Calculated properties

rVV10 run on bromine in Pbcm finished: density ρ = 4.290 g/cm3, mean nearest-neighbor separation = 2.441 angstrom, a = 4.135 angstrom, b-axis length = 8.730 angstrom, unit cell dimension c = 6.855 angstrom, mean first-shell distance at the Br site = 2.441 angstrom; vs measured: Br (solid, Cmce): density = 4.1 g/cm³ (solidified)
r2SCAN+rVV10 run on ordered PbZnSe0.5Te1.5 in P3m1 finished: density ρ = 5.869 g/cm3, mean nearest-neighbor separation = 2.729 angstrom, a = 4.202 angstrom, avg. NN distance at the Pb site (3 neighbors) = 2.974 angstrom
r2SCAN run on Hf2SiGe3 in C2 finished: density ρ = 9.745 g/cm3, mean nearest-neighbor separation = 2.684 angstrom, a = 5.162 angstrom, b-axis length = 8.828 angstrom, unit cell dimension c = 5.194 angstrom, conventional-cell β = 119.7 °
r2SCAN run on ordered In0.5Al1.5SeTe2 in Imm2 finished: density ρ = 5.592 g/cm3, mean nearest-neighbor separation = 2.818 angstrom, a = 4.031 angstrom, b-axis length = 5.934 angstrom, unit cell dimension c = 21.45 angstrom, avg. NN distance at the Al site (6 neighbors) = 2.916 angstrom